Calculated properties

Compound	Symmetry	Case	Method	Remark	Result
Sn3GeSi2N8	R3m	neutral Sn-on-Si antisite (4-fold site), 28-atom cell	PBE0	-	theoretical widest gap near the Fermi level 3.165 eV; theoretical gap between filled and empty levels 3.165 eV
monoclinic Ga4Al3P3As4	Cm	-	r2SCAN	-	lattice constant a 28.20 Å; lattice constant b 3.950 Å; lattice constant c 5.574 Å
tetragonal TiRu4Ge3	I4/mmm	(100) face, 10.6-Å-thick slab	MACE-MPA-0 (machine-learned potential)	-	surface energy 1.56 J/m²
Cd5S2Te3	Imm2	-	PBEsol	doubtful: the gap is so narrow that the bands may be inverted	mean electron effective mass 0.06 electron masses